Calculated properties

TiIr3O8 [Immm], (031) surface by r2SCAN => E<sub>surf</sub> 1.84 J/m^2